Calculated properties

According to r2SCAN meta-GGA, Cu2Zn2Ga (P-3m1) has a formation energy of -0.09 eV per atom.

According to r2SCAN+D4, Bi2Ge4Se7 (#147) has an average volume per atom of 26.5 Å^3/atom.